Simulation summary

We ran HSE06 ΔSCF on a Ga atom (bonded to 2 O at 1.83 to 1.92 Å and 2 As at 2.46 to 2.53 Å; bonded to the added O; 0.6 Å into the In0.5Ga0.5As from the interface) at a Ga dangling bond (backed by two As and one O) with added OH (charge 0; 0.2 Å into the amorphous Al2O3 from the interface) in a stack of Al$_{2}$O$_{3}$ film on a cation-terminated (001) In$_{0.5}$Ga$_{0.5}$As substrate (remark: atoms' shifts narrowly missed their lab check; one small model of the interface; the alloy is an ordered stand-in) and found that its ΔE$_{B}$(Ga 2p) with respect to the mean E$_{B}$ inside the In$_{0.5}$Ga$_{0.5}$As without the defect is 0.09 eV.
We ran PBEsol on Ba5Sn4O13 (I4/mmm) (remark: its symmetry isn't settled) and found that its ε$_{s}$ (at 0 K) is 21.
When the surface reaction SiHOC(CH$_{3}$)(CHC(CH$_{3}$)(O))_ads → acac_ads + SiH_ads on Rh(100) (acac: acetylacetonate) is calculated with r2SCAN+rVV10//rev-vdW-DF2 (remark: the same calculation in rev-vdW-DF2 missed its lab check; the barrier may be too low, as DFT didn't follow the whole path), the barrier height from the adsorbed reactant to the transition state is 0.45 eV.
When (Mg, W) co-doped SrHfO$_{3}$ perovskite (1 Mg and 1 W on Hf sites per 8 f.u.) (most favorable arrangement found, cell and ions relaxed, space group P-1, referred to pseudo-cubic axes a ≤ b ≤ c) is calculated with PBEsol on r2SCAN+rVV10 geometries (remark: not checked against measurements), the mean Born dynamical charge of strontium in the a direction is 2.54 e, the mean Sr BEC along b is 2.55 e, the mean Born effective charge Z*$_{cc}$ of Sr is 2.52 e, the mean Born dynamical charge of hafnium in the a direction is 5.69 e, the mean Hf BEC along b is 5.69 e and the mean Born effective charge Z*$_{cc}$ of Hf is 5.74 e.
We ran HSE06 on H_O in a-InWO (In:W = 5:1) (3-In environment, 3-site mean) (remark: a learned potential made the glass; not checked against measurements; the RPA puts such levels lower in energy; single trapped electrons weren't searched, and may be lower in hybrids; some of its traps are shallow in r2SCAN, and may ionise in a larger cell) and found that its (+/-) transition level below the conduction band is -0.52 eV and its (+1/-1) charge transition level below the conduction band minimum, after any downhill hop in each charge state is -0.71 eV.
We ran rev-vdW-DF2 on ScCp adsorbed on Al/Sc-terminated Al3Sc(111) precovered with 6.9 Sc per nm² (surface cell area 1.16 nm²) (remark: this method missed its lab check on clean surfaces) and found that its formation energy referenced to solid Sc and gas-phase CH$_{4}$ and H$_{2}$ is 2.81 eV and its adsorption energy penalty vs. the clean surface (positive = weaker binding) is -0.76 eV.
When Mg- and Ta-codoped o-HfO$_{2}$ (Pca2₁), Mg at 6.25% and Ta at 12.5% of the cation sublattice (0 GPa, one Hf$_{26}$Ta$_{4}$Mg$_{2}$O$_{64}$ quasirandom supercell, spatially uniform +P to −P switching, cross-plane oxygen motion through Pbcm) is calculated with r2SCAN+rVV10, the mean anion travel with respect to the cation sublattice is 0.704 Å and the path-averaged effective charge of an anion is -2.03 e.
We ran r2SCAN+rVV10 on an ordinary Si–N bond near the interface between the Si$_{3}$N$_{4}$ film and the polar surfaces of Al$_{0.25}$Ga$_{0.75}$N (1.1 Å into the amorphous Si3N4 from interface 2, the N face, (000-1), of Al0.25Ga0.75N against Si3N4, total charge 0, reaction: Si-N + H2O → Si-OH + H-N) (remark: one path at one site in one model; the bonds that change differ from those named; an end point may not be fully relaxed; may include a change elsewhere in the stack; more than one step, with one saddle converged; not checked against measurements) and found that its E$_{a}$ (forward) is 1.93 eV.
We ran DD-PBE0 on HSE06 geometries on $\mathrm{Cu_{Y}}$ in C-type Y$_{2}$O$_{3}$ (defect charge 0, spin quantum number 1, Y lattice site coordinated to 6 O, ⟨d⟩ = 2.28 Å, point symmetry approx. S$_{6}$) and found that its N↑ − N↓ summed over all Cu atoms is 0.99 electrons, its N↑ − N↓ summed over all O atoms is 1.00 electrons and its N↑ − N↓ summed over all Y atoms is 0.01 electrons.
We ran LDA on r2SCAN+rVV10 geometries on a shorted capacitor of wurtzite Al0.67Sc0.33N (0001) between Pt(111) electrodes (8 cation planes thick, ordered alloy with zigzag chains of the rarer cation, fcc Pt strained to fit the film, abrupt single-domain model, with Mo in place of the metal of the electrode's first plane at its top interface) (remark: not checked against measurements; an electrode reconstructed; such voltages were far off in lab checks, mostly with the wrong sign) and found that its internal bias voltage at zero displacement field (top minus bottom electron barrier height) is -0.79 V.
When the etch step (*Si)CH3 + H(g) → *Si• + CH4(g) (H• breaking the last C-Si back bond, from the C side; once the site has reacted with 2 H2) on H/4H-SiC(000-1) at a coverage of one H on every surface C site (0.98 nm² surface cell) is calculated with HSE06-D3(BJ)//r2SCAN+rVV10 (remark: not checked against measurements; may include the relief of strain in an etched pit; on the hexagonally stacked one of this polytype's two terraces), the ΔE (separated reactants → separated products) is -2.50 eV, the relative energy of the adsorbed product state (separated reactants = 0) is -2.69 eV and the desorption energy of the gas-phase product is 0.20 eV.
We ran r2SCAN (VASP) on substitutional Al solute on the Cd site at the (0001) deformation fault (I2) in CdSe (P6$_{3}$mc) (in the q = +1 charge state) (remark: not checked against measurements; uncertain by about 0.01 eV from the potential step across the fault) and found that its dopant segregation energy at the site closest to the fault plane, taken from the side of the polar fault with the lower dopant energy, negative values meaning segregation is favored is 0.023 eV and its dopant segregation energy at the most favorable site near the fault, taken from the side of the polar fault with the lower dopant energy, negative values meaning segregation is favored is -0.004 eV.